Within r2SCAN meta-GGA, a (0001) slab of trigonal BaRu₂O₆ (P3̄1m) (top layer half a plane of Ba, then 3 O) is found to have a surface energy per unit area of 0.79 J m⁻². Within r2SCAN meta-GGA, a (101) slab of orthorhombic strontium digermanide (SrGe₂) (Pnma) (top layer Ge, then 3 Ge, from the bulk band edges) is found to have a CBM depth below vacuum of 3.32 eV.